First-principles data

[r²SCAN on HSE06 geometries] monoclinic hafnium dioxide (P2_1/c), aluminum on the hafnium site next to aluminum on the hafnium site, charge -1, spin 1/2, about C1 symmetry, nucleus: O with 1 Al at 1.95 Å and 2 Hf at 2.01 to 2.03 Å, 2.54 Å from the atom with the most spin (remark: this charge is never the stable one): quadrupole coupling eQVzz/h of ¹⁷O = -0.63 MHz, net spin on the atom (in its Voronoi cell) = 0.041 electrons